(111) cleavage through a layer of substitutional V on Cu sites in Cu (copper) (#225) (Γ_V = 4.52 nm⁻² (1 per 4 primitive 2D cells), cell charge q = 0, cleaved between atomic planes spaced by 2.06 Å) was studied in r2SCAN+rVV10 on r2SCAN geometries (remark: not checked against measurements), where its change in the rigid work of separation per V atom (from the pure crystal's) equals 0.15 eV, its peak traction (in rigid separation, estimated at r2SCAN's peak opening) equals 24.9 GPa and its relative change in the peak traction (from the pure crystal's, estimated at r2SCAN's peak opening) equals 3.5 %.